First-principles data

| crystal | case | method | remark | E(Al in the given layer) − E(Al at the film center) [eV per Al] |
|---|---|---|---|---|
| a free-standing (001) film of 6 cation layers cut from antipolar orthorhombic (Pbca) HfO2 | indexed on a 10.0 × 5.2 × 5.0 Å cell, bare, doped with 1 Al for Hf and 1 interstitial H per 52 Å² cell, dopants in the second cation layer | LDA on r²SCAN+rVV10 geometries | the same calculation in r2SCAN+rVV10 missed its lab check; includes a lasting rearrangement of the host; includes a move of the H to the surface | -1.699 |